1. Ga2AlInO6 in No. 146: SevenNet-0 (machine-learned potential) volume 10.4 Å³/atom